Simulation summary

α-aluminum(III) oxide, N-Zr pair (N_O–Zr_Al), charge -1, spin 1/2, about C1 symmetry, nucleus: O with 3 Al at 1.81 to 2.04 Å and 1 Zr at 2.22 Å, 2.22 Å from the atom with the most spin by hybrid DFT (HSE06) (remark: the sign means little, as η is near 1) -> eQV_zz/h at the ¹⁷O nucleus 2.53 MHz, electric field gradient asymmetry parameter 0.93
monoclinic HfO2 (P21/c), Ca on Hf's site next to W on Hf's site, charge +1, spin 1/2, about C1 symmetry, nucleus: O with 2 Hf at 2.09 to 2.22 Å and 1 Ca at 2.27 Å, with the most spin by r²SCAN on HSE06 geometries (remark: this charge is never the stable one) -> eQV_zz/h at the ¹⁷O nucleus -13.2 MHz, net unpaired spin inside the atomic Voronoi polyhedron 0.744 electrons
HfZrO4 (Pc), F on O's site next to N on O's site, polar orthorhombic phase, Hf and Zr in alternate (001) planes, charge +1, spin 1/2, on the O site with 1 Hf and 2 Zr at a mean 2.11 Å and the O site with 2 Hf and 1 Zr at a mean 2.11 Å, about C1 symmetry, nucleus: O with 2 Hf at 2.04 to 2.17 Å and 1 Zr at 2.16 Å, 2.63 Å from the atom with the most spin by r²SCAN on HSE06 geometries (remark: this charge is never the stable one) -> eQV_zz/h at the ¹⁷O nucleus 1.60 MHz, net unpaired spin inside the atomic Voronoi polyhedron 0.052 electrons
monoclinic zirconium(IV) oxide, Nb-for-Zr substitution (Nb_Zr), charge 0, spin 1/2, about C1 symmetry, nucleus: O with 2 Zr at 2.07 to 2.08 Å and 1 Nb at 2.08 Å, 2.08 Å from the atom with the most spin by hybrid DFT (HSE06) (remark: the sign means little, as η is near 1) -> eQV_zz/h at the ¹⁷O nucleus 1.10 MHz, electric field gradient asymmetry parameter 0.98
monoclinic gallium sesquioxide, Ag-for-Ga substitution (Ag_Ga), charge -1, spin 1/2, on the Ga site with 6 O at a mean 2.00 Å, about C1 symmetry, nucleus: O with 3 Ga at 1.85 to 2.04 Å and 1 Ag at 2.25 Å, 2.25 Å from the atom with the most spin by r²SCAN on HSE06 geometries -> eQV_zz/h at the ¹⁷O nucleus -2.70 MHz, net unpaired spin inside the atomic Voronoi polyhedron 0.083 electrons
magnesium monoxide (MgO) (Fm-3m, no. 225), Na-vacancy pair (Na_Mg–V_Mg), charge +1, spin 2, about C2v symmetry, nucleus: O with 6 Mg at 2.06 to 2.14 Å, 5.83 Å from the atom with the most spin, mean of 2 alike by r²SCAN on HSE06 geometries -> eQV_zz/h at the ¹⁷O nucleus -0.76 MHz, net unpaired spin inside the atomic Voronoi polyhedron 0.042 electrons
HfSiO4 (I41/amd), N on O's site next to Y on Hf's site, charge 0, spin 1, about Cs symmetry, nucleus: O with 1 Si at 1.60 Å and 2 Hf at 2.12 to 2.27 Å, 2.7 Å from the atom with the most spin, mean of 2 alike by r²SCAN on HSE06 geometries (remark: the sign means little, as η is near 1) -> eQV_zz/h at the ¹⁷O nucleus -2.26 MHz
rutile (titanium(IV) oxide), F-F pair (F_O–F_O), charge +1, spin 1/2, about C1 symmetry, nucleus: O with 3 Ti at 1.86 to 2.02 Å, 2.02 Å from the atom with the most spin by DD-PBE0 on HSE06 geometries (remark: this charge is never the stable one; the sign means little, as η is near 1) -> eQV_zz/h at the ¹⁷O nucleus 1.14 MHz